At the Meep, on r2SCAN+rVV10 with the gap of HSE06 level, Al2BiAs (space group I-42d) shows a wire-grid extinction ratio at 193 nm of 15.8 dB and a wire-grid transmittance at 193 nm of 33 %. According to r2SCAN+U, Ni$_{18}$MnO$_{20}$ (space group I4/mmm) has a shear modulus of 102 GPa and a Young's modulus of 262 GPa. According to r²SCAN, Sc2CuSe (space group Cmcm) has a net magnetic moment of 0.00 μB/atom. According to r2SCAN's bands with HSE06's correction to the gap (with spin-orbit coupling), CuZn$_{2}$GaTe$_{4}$ (space group I-42m) (temperature: 900, carriers: holes, doping: 19) has a calculated band gap with spin-orbit coupling of 1.48 eV. At the Meep, on r2SCAN with the gap of HSE06 level, perovskite lutetium nickelate (space group Pnma) shows a wire-grid extinction ratio at 193 nm of 14.9 dB and a wire-grid transmittance at 193 nm of 42 %. According to DD-RSH-CAM with spin-orbit coupling, MgHgCd$_{2}$Se$_{4}$ (space group I-42m) has a calculated excess of the least direct gap over the band gap by DD-RSH-CAM of 0.00 eV. According to r2SCAN+rVV10, the (3 1 -1) surface plane of CaSc$_{2}$Te$_{4}$ (space group C2/m) has a surface energy of 0.46 J/m2. At the r2SCANh, of the electrons alone, at long wavelengths level, zinc tantalate (ZnTa$_{2}$O$_{6}$) (space group Pbcn) shows a birefringence of 0.058 and a refractive index of 2.181. According to HSE, Cu2CdO4 (space group I41/a) has a calculated band gap of 1.75 eV. At the r²SCAN level, Ho$_{2}$GaSe (space group Cmcm) shows a density of 8.57 g/cm³, an energy above competing phases of -11 meV/atom and a states at Fermi level of 0.36 per eV per atom. According to r2SCAN+U+rVV10, copper monofluorophosphate (CuPO$_{3}$F) (space group P-1) has a density of 3.47 g/cm³ and an energy above competing phases of -3 meV/atom. According to r²SCAN, LuFeC$_{2}$ (space group Amm2) has a volume of 11.6 Å³/atom. At the r²SCAN level, the (1 0 1) surface plane of Rh$_{4}$ZnSi$_{2}$ (space group P4/mmm) shows a surface energy of 1.99 J/m2. According to r²SCAN, aragonite (calcium carbonate) has a density of 2.96 g/cm³, an energy above competing phases of -223 meV/atom and a cohesive energy of 6.08 eV/atom. When it is measured, the density is 2.94 g/cm³ (orthorhombic, single crystal). When CaCO3 (R-3c) is measured, the cohesive energy is 2849.3 kJ/mol, or 5.9062 eV per atom (298 K, enthalpy of atomisation at 298.15 K). According to r²SCAN, Sr$_{3}$Ag$_{4}$Sn$_{4}$ (space group Immm) has a shear modulus of 27 GPa and a Young's modulus of 69 GPa. At the r²SCAN level, Fe$_{2}$Ir (space group I4/mmm) shows a net magnetic moment of 2.31 μB/atom.